optB86b-vdW run on monoclinic tantalum platinum sulfide TaPtS4 (P2/m, No. 10) finished: density of states within about 0.2 eV of the Fermi energy = 0.559 states/eV per atom
BLYP run on monoclinic Ni5Pt3Ge3Si5 (Pm, No. 6), (001)-plane biaxial strain: +1.5%, cell clamped out of plane finished: density of states within about 0.4 eV of the Fermi energy = 0.307 states/eV per atom
optB88-vdW run on V3PdHg8 (P4/mmm) (remark: doubtful: it includes the strain energy of another functional's geometry) finished: E_f = 0.06 eV atom⁻¹
GGA-PBEsol run on BAlAsSb (R3m) finished: atomic volume = 20.5 Å^3/atom
GGA-PBE run on orthorhombic titanium vanadium niobium oxide TiV2NbO8 (Pmmm, No. 47), uniaxial [100] strain of -1.6% finished: total magnetic moment per atom = 0.23 Bohr magnetons per atom
LDA run on SbAlP2 (P-4m2) finished: atomic volume = 24.0 Å^3/atom
TPSS run on orthorhombic silver indium sulfide (Pmn21, No. 31) finished: density of states within about 0.4 eV of the Fermi energy = 0.067 states/eV per atom
GGA-PBE run on tin lead oxide Sn3PbO4, 2D sheet, uniaxially strained in-plane by -0.8%, normal to a shortest lattice vector finished: calculated Eg = 2.81 eV